HSE06 gives V3PN in Cmcm a density of states within about 0.2 eV of the Fermi level of 0.395 states/eV per atom.
r²SCAN predicts that MgOsO₄ in Cmmm, orthorhombic has a computed smallest direct gap of 0.461 eV.